DFT results

Compound	Space group	Case	Functional	Remark	Result
cubic Zr4Bi3	I-43d	neutral zirconium self-interstitial, 28-atom cell, Zr-rich	r²SCAN	-	formation enthalpy 2.58 eV
Sr2CaMg3	-	thin (110)-oriented layer, about 9 Å thick (on the ordered crystal's own axes)	HISS+SOC	-	computed bandgap energy 0.00 eV
trigonal BaAl2Ti2O8	P-3	aluminum-site zinc, 1 in 4	HSE	doubtful: the k-mesh, or the interpolation on it, may be too coarse	computed occupied-unoccupied gap 0.133 eV
rhombohedral La2Se3	R-3c	selenium-site phosphorus, 16.7% P	r²SCAN	-	total spin magnetic moment of the cell 1 Bohr magnetons; maximum site-projected spin moment 0.326 Bohr magnetons